Computed values

Q: What does HSE06 give for Cs3I2ORb in Immm, no. 71?
A: The volume per atom is 46.3 Å³/atom.